Relaxed structures from a DFT study of S on P's site at the P core of the Lomer edge dislocation in InP (F-43m)

They can include metastable forms and reference structures, such as a clean host or a free molecule. Learned potentials proposed many of the starting structures, and made any amorphous part.

The defect in the dipole's cell (In280P279S, charge -1), relaxed in r2SCAN:
560
Lattice="20.6708 -20.9767 -2.0937 20.6722 20.9767 2.0832 0 0 16.707" pbc="T T T"
In 20.696 -18.759 -0.006
P 22.856 -17.258 -0.007
P 18.727 -17.189 -0.005
In 21.273 -12.766 -0.006
In 25.4 -12.807 -0.008
In 17.213 -12.644 -0.006
In 13.133 -12.422 -0.003
P 27.554 -11.357 -0.008
P 23.354 -11.257 -0.006
P 19.286 -11.2 -0.006
P 11.022 -11.082 -0.003
P 15.238 -11.091 -0.004
In 8.949 -6.911 -0.002
In 13.095 -6.911 -0.003
In 17.192 -6.828 -0.004
In 21.207 -6.737 -0.006
In 25.367 -6.733 -0.007
In 29.593 -6.665 -0.008
In 33.794 -6.664 -0.008
P 11.022 -5.535 -0.003
P 6.93 -5.432 -0.002
P 15.113 -5.432 -0.004
P 19.129 -5.226 -0.005
P 23.242 -5.222 -0.006
P 27.423 -5.176 -0.006
P 35.964 -5.176 -0.01
P 31.693 -5.078 -0.008
In 9.652 -1.225 -0.003
In 12.392 -1.225 -0.003
In 1.569 -0.761 0
In 5.725 -0.844 -0.001
In 16.319 -0.844 -0.004
In 20.475 -0.762 -0.005
In 24.685 -0.731 -0.003
In 28.933 -0.657 -0.006
In 34.455 -0.657 -0.006
In 38.703 -0.729 -0.009
P 20.232 -20.202 2.083
In 23.128 -15.785 2.081
In 19.02 -15.733 2.085
P 25.282 -14.315 2.08
P 21.121 -14.239 2.083
P 17.122 -14.078 2.082
In 19.302 -9.751 2.083
In 23.373 -9.755 2.082
In 27.552 -9.806 2.08
In 11.022 -9.679 2.091
In 15.221 -9.687 2.087
P 8.92 -8.32 2.087
P 13.124 -8.32 2.086
P 17.275 -8.252 2.084
P 25.458 -8.255 2.081
P 21.318 -8.217 2.082
P 29.619 -8.221 2.08
In 11.022 -4.126 2.087
In 7.061 -4.013 2.087
In 14.982 -4.013 2.085
In 18.9 -3.761 2.084
In 23.018 -3.735 2.082
In 27.268 -3.661 2.082
In 36.118 -3.66 2.079
In 31.694 -3.522 2.08
P 9.072 -2.578 2.086
P 12.972 -2.578 2.086
P 5.254 -2.278 2.087
P 16.79 -2.278 2.084
P 20.881 -2.216 2.083
P 25.046 -2.202 2.083
P 38.34 -2.201 2.078
P 29.363 -2.107 2.08
P 34.023 -2.107 2.08
In 8.506 2.007 2.086
In 13.539 2.007 2.085
In 4.211 2.184 2.088
In 17.834 2.184 2.084
In 22.02 2.217 2.084
In 26.098 2.266 2.082
In 37.292 2.266 2.079
In 29.881 2.69 2.085
In 33.506 2.689 2.077
P 11.023 3.203 2.086
P 6.459 3.61 2.087
P 15.586 3.609 2.085
P 19.861 3.718 2.085
P 23.989 3.787 2.083
P 27.838 4.087 2.083
P 35.549 4.086 2.077
S 31.694 4.464 2.08
In 8.946 8.005 2.086
In 13.1 8.005 2.085
In 17.316 8.169 2.085
In 21.443 8.211 2.083
In 25.502 8.334 2.084
In 29.583 8.555 2.081
P 11.023 9.598 2.086
P 15.162 9.619 2.086
P 19.362 9.719 2.084
P 23.43 9.777 2.084
P 27.478 9.886 2.082
In 25.523 14.149 2.082
In 17.349 14.244 2.085
In 21.508 14.24 2.084
P 19.474 15.755 2.084
P 23.586 15.751 2.083
P 33.812 7.129 4.149
In 20.711 -18.76 4.172
P 22.865 -17.257 4.17
P 18.746 -17.192 4.173
In 21.273 -12.766 4.172
In 25.4 -12.807 4.169
In 17.213 -12.645 4.173
In 13.13 -12.452 4.172
P 27.554 -11.357 4.168
P 23.354 -11.257 4.17
P 19.285 -11.2 4.17
P 11.022 -11.1 4.169
P 15.229 -11.104 4.167
In 8.949 -6.913 4.177
In 13.095 -6.913 4.176
In 17.192 -6.829 4.174
In 21.207 -6.737 4.171
In 25.367 -6.733 4.17
In 29.593 -6.665 4.168
In 33.794 -6.664 4.169
P 11.022 -5.536 4.175
P 6.931 -5.433 4.176
P 15.113 -5.433 4.174
P 19.129 -5.226 4.172
P 23.242 -5.222 4.17
P 27.423 -5.176 4.17
P 35.964 -5.176 4.167
P 31.693 -5.078 4.169
In 9.652 -1.225 4.175
In 12.391 -1.225 4.175
In 1.569 -0.762 4.176
In 5.725 -0.844 4.176
In 16.319 -0.845 4.173
In 20.475 -0.762 4.171
In 24.685 -0.731 4.17
In 28.932 -0.658 4.167
In 34.455 -0.659 4.166
In 38.702 -0.73 4.164
P 7.936 0.616 4.175
P 14.108 0.616 4.174
P 3.756 0.74 4.177
P 18.289 0.739 4.172
P 22.483 0.774 4.173
P 26.688 0.852 4.17
P 36.7 0.852 4.167
P 30.577 1.382 4.175
P 32.808 1.38 4.168
In 11.023 4.8 4.174
In 6.657 5.102 4.175
In 15.388 5.102 4.173
In 19.588 5.192 4.173
In 23.697 5.244 4.173
In 27.678 5.498 4.187
In 35.709 5.497 4.181
In 31.694 5.877 4.233
P 8.922 6.438 4.174
P 13.123 6.438 4.173
P 17.435 6.661 4.174
P 21.595 6.737 4.171
P 25.593 6.9 4.172
P 29.575 7.129 4.15
In 11.023 11.162 4.174
In 15.164 11.171 4.174
In 19.343 11.222 4.172
In 23.414 11.226 4.172
In 27.494 11.29 4.173
P 17.258 12.722 4.173
P 25.441 12.725 4.171
P 13.097 12.756 4.174
P 21.397 12.759 4.172
In 19.698 17.242 4.173
In 23.816 17.216 4.171
P 21.835 18.761 4.172
P 20.235 -20.203 6.259
In 23.13 -15.784 6.258
In 19.021 -15.732 6.262
P 25.283 -14.314 6.257
P 21.123 -14.239 6.26
P 17.123 -14.078 6.26
In 19.301 -9.752 6.259
In 23.373 -9.754 6.259
In 27.552 -9.806 6.257
In 11.022 -9.694 6.262
In 15.217 -9.697 6.259
P 8.922 -8.327 6.262
P 13.121 -8.327 6.26
P 17.27 -8.258 6.259
P 25.458 -8.254 6.258
P 21.317 -8.218 6.259
P 29.619 -8.22 6.257
In 11.022 -4.127 6.264
In 7.062 -4.014 6.265
In 14.982 -4.014 6.263
In 18.899 -3.762 6.261
In 23.018 -3.734 6.258
In 27.269 -3.658 6.257
In 36.117 -3.657 6.254
In 31.694 -3.52 6.256
P 9.072 -2.579 6.263
P 12.971 -2.579 6.263
P 5.254 -2.279 6.264
P 16.789 -2.279 6.261
P 20.88 -2.216 6.26
P 25.046 -2.201 6.259
P 38.34 -2.2 6.253
P 29.363 -2.103 6.255
P 34.022 -2.103 6.256
In 8.508 2.007 6.263
In 13.537 2.007 6.262
In 4.218 2.184 6.265
In 17.827 2.184 6.261
In 22.006 2.216 6.262
In 26.075 2.255 6.264
In 37.315 2.254 6.26
In 29.901 2.75 6.275
In 33.486 2.749 6.267
P 11.023 3.204 6.262
P 6.463 3.61 6.263
P 15.582 3.61 6.261
P 19.851 3.719 6.262
P 23.971 3.784 6.261
P 27.799 4.069 6.269
P 35.588 4.068 6.263
P 31.694 4.452 6.257
In 8.946 8.005 6.262
In 13.099 8.005 6.262
In 17.316 8.169 6.262
In 21.443 8.211 6.261
In 25.502 8.333 6.263
In 29.586 8.525 6.257
P 11.023 9.598 6.262
P 15.162 9.619 6.262
P 19.362 9.719 6.26
P 23.43 9.777 6.26
P 27.487 9.873 6.254
In 25.523 14.148 6.261
In 17.349 14.244 6.261
In 21.508 14.24 6.26
P 19.474 15.755 6.261
P 23.587 15.75 6.26
In 20.711 -18.76 8.347
P 22.866 -17.257 8.346
P 18.745 -17.193 8.349
In 21.274 -12.765 8.348
In 25.401 -12.806 8.346
In 17.214 -12.643 8.348
P 27.555 -11.356 8.345
P 23.355 -11.257 8.348
P 19.287 -11.199 8.347
P 15.231 -11.101 8.349
In 17.189 -6.834 8.349
In 21.207 -6.737 8.347
In 25.367 -6.732 8.346
In 29.593 -6.663 8.345
In 33.794 -6.663 8.345
P 15.111 -5.437 8.35
P 19.126 -5.23 8.348
P 23.241 -5.222 8.346
P 27.423 -5.174 8.346
P 35.964 -5.174 8.342
P 31.693 -5.077 8.345
In 16.318 -0.845 8.349
In 20.473 -0.763 8.348
In 24.683 -0.733 8.349
In 28.942 -0.654 8.347
In 34.446 -0.655 8.347
In 38.704 -0.732 8.343
P 18.287 0.739 8.349
P 22.48 0.773 8.349
P 26.685 0.845 8.349
P 36.703 0.845 8.346
P 30.576 1.371 8.349
P 32.81 1.369 8.342
In 15.387 5.103 8.35
In 23.696 5.245 8.35
In 31.694 5.823 8.349
P 21.593 6.737 8.349
P 29.588 7.131 8.344
P 33.8 7.131 8.343
In 19.343 11.222 8.349
In 23.414 11.226 8.349
In 27.499 11.28 8.345
P 17.258 12.722 8.349
P 25.446 12.719 8.346
P 21.398 12.759 8.348
In 19.697 17.243 8.348
In 23.816 17.215 8.348
P 21.835 18.761 8.348
In 13.131 -12.45 8.35
P 11.022 -11.099 8.351
In 8.95 -6.919 8.351
In 13.093 -6.919 8.35
P 11.022 -5.54 8.351
P 6.933 -5.437 8.352
In 9.652 -1.225 8.351
In 12.391 -1.225 8.351
In 1.571 -0.762 8.353
In 5.726 -0.845 8.352
P 7.936 0.616 8.351
P 14.108 0.616 8.35
P 3.757 0.74 8.353
In 11.023 4.8 8.351
In 6.658 5.103 8.352
In 19.586 5.193 8.35
In 27.688 5.508 8.356
In 35.7 5.507 8.35
P 8.923 6.438 8.351
P 13.123 6.438 8.35
P 17.433 6.662 8.351
P 25.592 6.899 8.35
In 11.023 11.163 8.351
In 15.164 11.171 8.351
P 13.097 12.756 8.351
P 20.236 -20.203 10.435
In 23.131 -15.784 10.434
In 19.021 -15.732 10.435
P 25.283 -14.314 10.434
P 21.123 -14.239 10.436
P 17.123 -14.078 10.435
In 19.301 -9.751 10.436
In 23.373 -9.754 10.436
In 27.552 -9.805 10.434
In 11.022 -9.693 10.44
In 15.217 -9.697 10.439
P 8.922 -8.327 10.441
P 13.121 -8.327 10.44
P 17.27 -8.257 10.439
P 25.458 -8.253 10.435
P 21.318 -8.217 10.436
P 29.619 -8.219 10.434
In 11.022 -4.128 10.438
In 7.062 -4.015 10.439
In 14.981 -4.015 10.437
In 18.898 -3.763 10.436
In 23.017 -3.736 10.435
In 27.269 -3.66 10.435
In 36.118 -3.659 10.432
In 31.694 -3.52 10.434
P 9.072 -2.579 10.438
P 12.971 -2.579 10.438
P 5.254 -2.279 10.44
P 16.789 -2.279 10.437
P 20.879 -2.217 10.436
P 25.045 -2.204 10.437
P 38.342 -2.203 10.431
P 29.362 -2.108 10.434
P 34.023 -2.109 10.434
In 8.509 2.007 10.44
In 13.536 2.007 10.439
In 4.218 2.184 10.441
In 17.827 2.184 10.437
In 22.006 2.216 10.438
In 26.079 2.258 10.436
In 37.31 2.257 10.432
In 33.475 2.75 10.43
In 29.912 2.751 10.438
P 11.023 3.204 10.439
P 6.464 3.61 10.44
P 15.582 3.61 10.438
P 19.85 3.718 10.438
P 23.971 3.783 10.436
P 27.805 4.069 10.437
P 35.582 4.067 10.431
P 31.694 4.463 10.435
In 8.947 8.005 10.44
In 13.099 8.005 10.439
In 17.315 8.17 10.439
In 21.442 8.212 10.437
In 25.501 8.335 10.437
In 29.585 8.527 10.435
P 11.023 9.599 10.439
P 15.161 9.62 10.44
P 19.361 9.72 10.438
P 23.428 9.778 10.437
P 27.485 9.875 10.435
In 25.526 14.143 10.435
In 17.349 14.245 10.438
In 21.509 14.24 10.437
P 23.59 15.747 10.436
P 19.474 15.755 10.437
In 20.711 -18.76 12.523
P 22.866 -17.257 12.523
P 18.746 -17.192 12.524
In 21.273 -12.766 12.524
In 25.4 -12.807 12.523
In 17.213 -12.644 12.522
In 13.13 -12.452 12.528
P 27.554 -11.357 12.522
P 23.354 -11.257 12.524
P 19.286 -11.2 12.525
P 11.022 -11.1 12.532
P 15.229 -11.104 12.531
In 8.949 -6.913 12.526
In 13.095 -6.913 12.524
In 17.192 -6.829 12.524
In 21.207 -6.737 12.525
In 25.368 -6.732 12.524
In 29.593 -6.663 12.522
In 33.794 -6.663 12.523
P 11.022 -5.536 12.527
P 6.931 -5.433 12.528
P 15.113 -5.433 12.526
P 19.129 -5.226 12.525
P 23.242 -5.221 12.525
P 27.423 -5.174 12.525
P 35.964 -5.174 12.522
P 31.693 -5.076 12.523
In 9.652 -1.226 12.527
In 12.391 -1.226 12.527
In 1.572 -0.763 12.53
In 5.726 -0.845 12.528
In 16.318 -0.845 12.526
In 20.472 -0.763 12.525
In 24.683 -0.733 12.525
In 28.942 -0.655 12.521
In 34.446 -0.655 12.521
In 38.704 -0.732 12.519
P 7.937 0.616 12.528
P 14.108 0.616 12.527
P 3.757 0.739 12.529
P 18.287 0.739 12.525
P 22.48 0.772 12.525
P 26.685 0.845 12.522
P 36.703 0.845 12.519
P 30.576 1.37 12.525
P 32.81 1.369 12.518
In 11.023 4.8 12.528
In 6.658 5.103 12.528
In 15.387 5.103 12.527
In 19.586 5.193 12.526
In 23.696 5.245 12.523
In 27.688 5.508 12.518
In 35.7 5.507 12.513
In 31.694 5.823 12.52
P 8.923 6.438 12.528
P 13.123 6.438 12.527
P 17.433 6.662 12.527
P 21.593 6.737 12.525
P 25.592 6.899 12.524
P 29.588 7.131 12.525
P 33.8 7.131 12.524
In 11.023 11.163 12.528
In 15.164 11.172 12.528
In 19.343 11.223 12.526
In 23.414 11.226 12.526
In 27.499 11.28 12.525
P 17.258 12.723 12.527
P 25.446 12.72 12.525
P 13.097 12.757 12.528
P 21.398 12.76 12.526
In 19.699 17.241 12.526
In 23.817 17.214 12.523
P 21.836 18.76 12.524
P 20.233 -20.202 14.612
In 23.128 -15.785 14.612
In 19.02 -15.733 14.611
P 25.282 -14.315 14.611
P 21.121 -14.239 14.613
P 17.122 -14.078 14.613
In 19.302 -9.751 14.613
In 23.373 -9.754 14.612
In 27.552 -9.806 14.61
In 11.022 -9.679 14.611
In 15.221 -9.686 14.612
P 8.92 -8.32 14.616
P 13.124 -8.32 14.615
P 17.275 -8.251 14.614
P 25.458 -8.254 14.612
P 21.318 -8.217 14.613
P 29.619 -8.22 14.61
In 11.022 -4.126 14.615
In 7.061 -4.013 14.617
In 14.982 -4.013 14.614
In 18.9 -3.761 14.614
In 23.018 -3.734 14.613
In 27.27 -3.657 14.614
In 36.117 -3.657 14.61
In 31.694 -3.519 14.612
P 9.072 -2.578 14.616
P 12.972 -2.578 14.616
P 5.254 -2.278 14.617
P 16.79 -2.278 14.615
P 20.881 -2.216 14.614
P 25.046 -2.201 14.615
P 38.34 -2.2 14.609
P 29.363 -2.103 14.613
P 34.022 -2.103 14.613
In 8.508 2.007 14.616
In 13.536 2.007 14.615
In 4.218 2.183 14.618
In 17.827 2.183 14.614
In 22.005 2.216 14.613
In 26.074 2.255 14.607
In 37.315 2.254 14.604
In 29.901 2.749 14.599
In 33.487 2.748 14.592
P 11.023 3.204 14.616
P 6.463 3.61 14.617
P 15.582 3.61 14.615
P 19.851 3.718 14.615
P 23.97 3.783 14.612
P 27.8 4.069 14.605
P 35.588 4.068 14.6
P 31.694 4.451 14.611
In 8.946 8.005 14.616
In 13.099 8.005 14.616
In 17.316 8.17 14.616
In 21.443 8.211 14.613
In 25.502 8.333 14.611
In 29.586 8.525 14.612
P 11.023 9.598 14.616
P 15.162 9.62 14.616
P 19.362 9.719 14.614
P 23.43 9.777 14.614
P 27.487 9.873 14.617
In 25.523 14.148 14.611
In 17.349 14.245 14.616
In 21.508 14.24 14.614
P 19.474 15.756 14.615
P 23.587 15.75 14.613
In 31.694 5.877 16.635
P 7.936 0.616 16.705
P 14.108 0.616 16.704
P 3.756 0.74 16.706
P 18.289 0.74 16.702
P 22.483 0.774 16.702
P 26.687 0.852 16.701
P 36.701 0.853 16.698
P 30.577 1.382 16.699
P 32.808 1.381 16.692
In 11.023 4.8 16.705
In 6.657 5.102 16.705
In 15.388 5.102 16.704
In 19.588 5.191 16.704
In 23.697 5.244 16.699
In 27.679 5.499 16.686
In 35.709 5.498 16.681
P 8.922 6.438 16.705
P 13.123 6.438 16.704
P 17.435 6.661 16.704
P 21.595 6.737 16.702
P 25.593 6.9 16.703
P 29.576 7.129 16.719
P 33.812 7.129 16.718
In 11.023 11.163 16.704
In 15.164 11.171 16.705
In 19.343 11.222 16.703
In 23.414 11.226 16.702
In 27.494 11.29 16.698
P 17.258 12.722 16.703
P 25.441 12.726 16.7
P 13.097 12.757 16.704
P 21.398 12.76 16.703
In 19.697 17.243 16.703
In 23.816 17.216 16.701
P 21.835 18.761 16.702
